Calculated properties

According to DFT (r2SCAN), Ba5Si8O21 [C2/c] has a r2SCAN gap without the coupling of 5.22 eV.
At the r2SCAN+U+rVV10 level, monoclinic Tl2InCrBr6 [P21/c] shows a nearest neighbours (Cr–Br) of 2.54 Å, a nearest neighbours (In–Br) of 3.04 Å and a nearest neighbours (Tl–Br) of 3.29 Å.
According to r2SCAN+rVV10, rock-salt YbSe [Fm-3m] has a plasma frequency of 1.29 eV, a rms Fermi velocity of 1.92 ×10⁵ m/s and a resistivity times mean free path of 73.0 ×10⁻¹⁶ Ω m².
According to DFT (r2SCAN), orthorhombic Sc3Bi2Se [Fddd] has a volume of 25 Å³/atom.
According to DFT (r2SCAN), CeZnGe [P63/mmc] has a plasma frequency of 1.32 eV, a rms Fermi velocity of 2.54 ×10⁵ m/s, a resistivity times mean free path of 75.4 ×10⁻¹⁶ Ω m², a lowest plasma frequency of 0.62 eV, a highest plasma frequency of 1.55 eV and a resistivity times mean free path along best axis of 54.2 ×10⁻¹⁶ Ω m².
At the DFT (r2SCAN) level, trigonal Nb3Fe7CoAl [P3m1] shows an energy of formation of -0.1 eV/atom.
At the r2SCAN+U level, Y2NiRhO6 [P21/c] shows a mean Bader charge (Y) of 2.25 e, a mean Bader charge (Ni) of 1.33 e, a mean Bader charge (Rh) of 1.54 e and a mean Bader charge (O) of -1.23 e.
According to r2SCAN shifted to the HSE06 gap, orthorhombic KLiBaF4 [Cmcm] has a refractive index at 589 nm (along a) of 1.49, a refractive index at 589 nm (along b) of 1.50 and a refractive index at 589 nm (along c) of 1.49.
According to r2SCAN shifted to the HSE06 gap, RbSbO2 [C2/c] has a refractive index at long wavelengths of 1.87, an electronic permittivity of 3.51, a refractive index at 589 nm of 1.93, a birefringence at long wavelengths of 0.159, a birefringence at 589 nm of 0.179 and a Abbe number of 20.
According to DFT (r2SCAN), orthorhombic Ca4PdSn8 [Pmm2] has a unscreened plasma energy of free electrons of 4.34 eV, a least unscreened plasma energy over polarisations of 3.02 eV, a lowest plasmon of 12.76 eV, a plasmonic quality −ε1/ε2 at 633 nm of 0.97, a sunlight absorbed by an opaque piece of 29 % and a daylight through a 10 nm film of 35 %.
At the DFT (r2SCAN) level, tetragonal HfNb2Pd9 [I4/mmm] shows a quadrupole coupling size (Nb) of 27.5 MHz and a highest NQR line (Nb) of 4.59 MHz.
According to DFT (r2SCAN), monoclinic Ti4Ge3Si [P21/m] has an electrons per atom (filled shells, Ti 3d) of 3.1, a band centre from the Fermi level (filled shells, Ti 3d) of -1.98 eV, an electrons per atom (filled shells, Ge 4s) of 1.3, a band centre from the Fermi level (filled shells, Ge 4s) of -9.63 eV, an electrons per atom (filled shells, Ge 4p) of 3.0 and a band centre from the Fermi level (filled shells, Ge 4p) of -3.90 eV.